Crystal  Space group  Method  Volume [Å³/atom]
LiYBe2F8  I-4m2  HSE06  11.2
orthorhombic AlFe$_4$Si$_5$  Pmma  r2SCAN+rVV10  11.6
hexagonal ScBC  P6$_3$/mmc  rev-vdW-DF2  8.9
orthorhombic Bi$_2$MnLi$_2$  Ibam  r2SCAN  24.7